DFT results

VTaO5 (space group Pm) | DFT-PBEsol | lattice constant a: 3.786 Å | lattice constant b: 3.636 Å | lattice constant c: 6.410 Å | density: 5.999 g/cm³ | mean distance to the nearest neighbour: 1.819 Å | β of the conventional cell: 102.0 °
WTaGeSi3 (space group Amm2) | DFT-PBEsol | lattice constant a: 4.611 Å | lattice constant b: 4.612 Å | lattice constant c: 8.062 Å | density: 10.10 g/cm³ | mean distance to the nearest neighbour: 2.652 Å
D022 Al3Ti (space group I4/mmm), -2.4% uniaxial deformation along [110] | DFT-r2SCAN | volume: 15.3 Å³/atom
SnMgO2 (space group P4mm), pressurized to 2 GPa | DFT (LDA) | calculated smallest direct gap: 1.792 eV
TiHf2Se6 (space group P-3m1) | PBE+D3(BJ) (remark: doubtful) | density of states within about 0.2 eV of the Fermi level: 0.152 states/eV per atom
wurtzite AlSb (space group P63mc), started as wurtzite | DFT-r2SCAN | calculated band gap: 1.38 eV [measured: AlSb (zincblende, F-43m): band gap 1.6 eV (0 K)]
PdRbCsIBr5 (space group Imm2) | SevenNet-0 (machine-learned potential) | lowest optical phonon at the zone centre (negative if imaginary): 16.97 cm⁻¹
Ti2HfSi3 (space group Cmmm), pressurized to 8 GPa | DFT-r2SCAN | volume: 14.6 Å³/atom
Au3NaS2 (space group C2/m) | DFT-r2SCAN | mean distance from the Na site to its 9 nearest neighbours: 3.121 Å
NiSe (space group P42/mmc), -1.5% uniaxial deformation along [001] | DFT-PBEsol | lowest optical phonon at the zone centre (negative if imaginary): 119.5 cm⁻¹
WSnS3Se (space group Ima2) | DFT-PBE | density of states within about 0.4 eV of the Fermi level: 0.384 states/eV per atom
TiHf2S6 (space group P-3m1) | PBE+D3(BJ) (remark: doubtful: the gap is so narrow that the bands may be inverted) | electron effective mass: 0.82 m_e
Cd2Zn2S3Se (space group P3m1) | DFT-PBEsol (remark: without LO-TO splitting) | highest zone-center phonon: 331 cm-1
ordered Cd0.5Hg0.5S (space group Cm), -1% uniaxial deformation along [100] | DFT-PBEsol (remark: doubtful: the gap is so narrow that the bands may be inverted) | electron effective mass: 0.04 m_e
AlTi (space group Pnma) | WC+SOC | density of states within about 0.4 eV of the Fermi level: 0.711 states/eV per atom
W2Ta (space group Fmmm), biaxially strained by -1.2% in the (001) plane | DFT-PBE | longest distance from W to its first shell of neighbours: 3.246 Å | strain normal to the (001) plane: 1.131 %
InGa3Sb4 (space group R3m) | DFT-r2SCAN | lowest optical phonon at the zone centre (negative if imaginary): 31.60 cm⁻¹
Hf4Zr2NbN7 (space group C2/m), +1.5% uniaxial strain along [001] | DFT-PBE | calculated band gap: 0.00 eV
SiS2-type BeCl2, (100) plane strained biaxially by +2%, remaining dimensions unchanged | DFT-HSE06 | calculated band gap: 7.91 eV
InAgPBr (space group P2/m), pressurized to 6 GPa | PBEsol+D3(BJ) | density of states within about 0.4 eV of the Fermi level: 0.268 states/eV per atom
HgLiP (space group F-43m), (111) plane strained biaxially by +3%, remaining dimensions unchanged | r2SCAN+D3(BJ) | energy relative to the unstrained cell: 14.44 meV/atom | mean in-plane stress, positive in tension: 3.879 GPa
Ge2Al2S5, nanosheet | DFT-r2SCAN | ionization potential: 5.52 eV
PbInNa2 (space group F-43m) | DFT-r2SCAN | volume: 27.2 Å³/atom
Ti2Si3C5 (space group R3m) | DFT-PBE | volume: 11.5 Å³/atom